formula, symmetry, theory, remark, result
alpha-cesium tin iodide, -, PET-OMat-S (machine-learned potential), -, B0 17 GPa
cubic MoOBr, F-43m, DFT-PBE, not the ground state, calculated VBM–CBM gap 0.00 eV